compound & space group & method & result \\
\hline
BAl4Sb5 & I-4, No. 82 & MACE-MPA-0 (machine-learned potential) & G_VRH 23.81 GPa; E_Hill 62.80 GPa; elastic tensor component C11 83.14 GPa; elastic tensor component C12 40.79 GPa; elastic tensor component C13 47.66 GPa; elastic tensor component C33 81.32 GPa \\
Ba4AsSbBr2 & P2/m, No. 10 & DFT (PBEsol) & G_VRH 14.21 GPa; E_Hill 35.92 GPa; highest phonon frequency at q = 0 for the cell used in the calculation 133.1 1/cm; isotropic Poisson ratio (VRH) 0.264; polycrystalline longitudinal sound velocity 3.025 km/s; transverse sound velocity v_t of the polycrystalline aggregate 1.714 km/s \\
LaInAl2N4 & I-4 & DFT (r2SCAN) & G_VRH 48.15 GPa; E_Hill 129.4 GPa; elastic tensor component C11 244.1 GPa; elastic tensor component C12 112.4 GPa; elastic tensor component C13 135.5 GPa \\
GaAlMg3O6 & R3m, No. 160 & DFT (PBEsol) & G_VRH 48.80 GPa; E_Hill 132.5 GPa; elastic tensor component C11 226.8 GPa; elastic tensor component C12 154.9 GPa; elastic tensor component C13 94.93 GPa \\